First-principles data

Formula & Space group & System & Theory & Remark & Result \\
\hline
orthorhombic Si₂N₂O (disilicon dinitride oxide) & Cmc2₁ & N_O-Hᵢ, charge -1, spin 1/2, about Cs symmetry, nucleus: Si with 4 N at 1.70 to 1.82 Å, with the most spin, mean of 2 alike & DD-PBE0 on HSE06 geometries & this charge is never the stable one & site spin magnetisation (Voronoi-cell integration) 0.230 electrons \\
beta-silicon nitride & - & Ti_Si-V_N, charge 0, spin 1/2, on the N site with 3 Si at a mean 1.73 Å, about Cs symmetry, nucleus: Ti with 4 N at 1.91 to 2.75 Å, part of the defect and with the most spin & HSE06 & - & site spin magnetisation (Voronoi-cell integration) 0.629 electrons; net s-electron spin within the atom's projector augmented-wave sphere 0.006 electrons; local p-channel spin population (PAW-sphere projection) 0.011 electrons; d-orbital spin population in the atom's PAW sphere 0.554 electrons \\
diamond cubic Si & Fd-3m & vacancy of Si, charge -1, spin 1/2, about C2v symmetry, nucleus: Si with 3 Si at 2.35 to 2.40 Å, with the most spin, mean of 2 alike & DD-PBE0 on HSE06 geometries & not the lowest state that a search found; the ground state is unsure & site spin magnetisation (Voronoi-cell integration) 0.238 electrons \\
4H-silicon carbide & P6₃mc & point defect Feᵢ, 4H polytype, charge -1, spin 1/2, about C1 symmetry, nucleus: Si with 4 C at 1.88 to 2.03 Å and 1 Fe at 2.19 Å, 2.19 Å from the atom with the most spin & HSE06 & - & site spin magnetisation (Voronoi-cell integration) -0.006 electrons; net s-electron spin within the atom's projector augmented-wave sphere -0.001 electrons; local p-channel spin population (PAW-sphere projection) 0.003 electrons; d-orbital spin population in the atom's PAW sphere -0.003 electrons \\
quartz (silica) & P3₂21 & P_Si-Oᵢ, charge 0, spin 1/2, about C2 symmetry, nucleus: Si with 4 O at 1.60 to 1.64 Å, 4.04 Å from the atom with the most spin, mean of 2 alike & DD-PBE0 on HSE06 geometries & - & site spin magnetisation (Voronoi-cell integration) 0.000 electrons \\
zinc blende Si₀.₅Ge₀.₅ & - & point defect Feᵢ, an ordered alloy, charge 0, spin 1, about Td symmetry, nucleus: Si with 4 Ge at 2.40 Å, 6.05 Å from the atom with the most spin, mean of 12 alike & DD-PBE0 on HSE06 geometries & - & site spin magnetisation (Voronoi-cell integration) -0.001 electrons \\
zinc blende gallium phosphide & - & point defect V_P, charge -2, spin 1/2, about C2 symmetry, nucleus: P with 4 Ga at 2.36 to 2.58 Å, 4.01 Å from the atom with the most spin, mean of 2 alike & DD-PBE0 on HSE06 geometries & this charge is never the stable one & site spin magnetisation (Voronoi-cell integration) 0.018 electrons \\
monoclinic hafnia & P2₁/c & point defect La_Hf, charge +1, spin 1, about C1 symmetry, nucleus: Hf with 7 O at 2.02 to 2.29 Å, 3.92 Å from the atom with the most spin & r²SCAN on HSE06 geometries & a lower, rearranged state exists & site spin magnetisation (Voronoi-cell integration) 0.004 electrons \\